Simulation summary

When ZrCuSi$_{2}$ in P4/nmm ((001) in-plane biaxial strain of -2%) is calculated with PBEsol, the volume is 14.8 Å3/atom.